Simulation summary

At the r2SCAN level, tetragonal Sc2MgNb (No. 123) shows a mean atomic volume of 22 Å³ per atom.